Simulation summary

Crystal; Space group; System; Functional; Remark; Photon energy at which the absorption coefficient reaches 1 μm⁻¹ [eV]
LiCa3NbN4; P-1; gap: HSE06, wavelength: 800, thickness: 500; r2SCAN with independent particles and HSE06's gap, where absorption reaches 1 per μm; by direct transitions alone, 0.18 eV above the indirect gap; 3.32